According to DFT (PBE), a neutral Sc vacancy (site 2 of 2) in LaSc3N4 in Cmmm (32-atom cell) (remark: doubtful: the moment doesn't fit the electron count, so bands are partly filled on this k-mesh) has a computed widest gap in the density of states around E_F of 0.334 eV and a computed energy gap between occupied and unoccupied states of 0.000 eV.

According to rev-vdW-DF2, InGa3Se3S in P3m1 has a computed widest gap in the density of states around E_F of 0.463 eV and a computed energy gap between occupied and unoccupied states of 0.463 eV.